Calculated properties

| compound | symmetry | theory | result |
|---|---|---|---|
| intermetallic La2PdAl7 | No. 115 | r²SCAN | volume 21 Å³/atom |
| HgPb2O2Cl2 | No. 12 | r2SCAN+rVV10 | electron effective mass 0.53 m_e |